Simulation summary

hydroxylated (101) face of α-cristobalite SiO2 with 4.9 OH nm⁻² present as single silanols, band of the Si-O stretch of OH bonded to Hf and Si (one mode per cell) at the reacting site before the step O-HfCl3* + H2O → O-HfCl2(OH)* + HCl (earlier: HfCl4 binds at O-H and loses Cl as HCl), supercell cross-section 1.6 nm² by PBEsol (remark: not checked against measurements; less sure, as it couples to atoms that were held) -> infrared intensity (per cell, field normal to the surface) 28 km/mol
Si(110) with adsorbed H covering the rest of the surface, band of the antisymmetric Si-H stretch of SiH2 bonded to Cl and Si (one mode per cell) at the reacting site after the step SiH2Cl2(g) → SiH2Cl* + Cl* (at two bonded surface atoms (bare Si and bare Si)), supercell cross-section 1.3 nm² by PBEsol (remark: not checked against measurements; the product may have lower forms) -> infrared intensity (per cell, field normal to the surface) 0.8 km/mol